Calculated properties

Compound	Space group	System	Theory	Remark	Result
RuMnCaGe₂	I-4m2	(1 0 0) facet, 8.0 Å thick	DFT-LDA	doubtful: it includes the strain energy of another functional's geometry	E_surf 1.78 J m-2
YNi4ZnSn2	R-3m	-	DFT (PBEsol)	-	bulk elastic modulus 120 GPa
Ba3Sr2Pd	Immm	(100) surface, 8.7 Å film	HSE06 hybrid DFT	-	workfunction 2.42 eV
Ga₅Zn₃	R-3m	-	HSE06 hybrid DFT	-	V/N 17.4 Å3/atom
Bi2AsSe	R-3m	(11-20) surface, 10.2 Å film	DFT-LDA	doubtful: it includes the strain energy of another functional's geometry	E_surf 0.49 J m-2
Ba2SrAg	R3m	neutral H interstitial, 28-atom cell	r2SCAN+SOC	-	DOS within ~0.4 eV of E_F 1.101 states/eV per atom
PbCuSc	P-62m	-	DFT (PBEsol)	-	DOS within ~0.4 eV of E_F 0.307 states/eV per atom
Ca₄Ba₃	I4/mmm	-	r2SCAN meta-GGA	-	formation enthalpy 0.03 eV per atom
HfZr2NbN4	P2/m	-	r2SCAN meta-GGA	-	lattice constant a 5.537 Å; unit-cell parameter b 3.205 Å; c-axis lattice parameter 5.547 Å
Mo₂ZrSe₄Te₂	Cm	-	HSEsol	-	DOS within ~0.2 eV of E_F 0.356 states/eV per atom
AgSbH₅F	I4mm	-	SevenNet-0 (machine-learned potential)	doubtful: the cell and its end members may not have kept one structure	excess enthalpy over a mechanical mixture of Fm-3m AgSbF₆ and Fm-3m AgSbH₆ 37.40 meV atom⁻¹
TcCsCl₆	R-3m	K_Cs, on 1 of 4 sublattice sites	optB88-vdW	doubtful: the average over energy may be far from the value at the Fermi level itself, and can even change the other way	DOS within ~0.4 eV of E_F 0.859 states/eV per atom